stannic sulfide, 2D slab, 2L, θ = 180°, S atop S
functional: DFT-LDA
adhesion energy between the two layers: 0.062 J m⁻²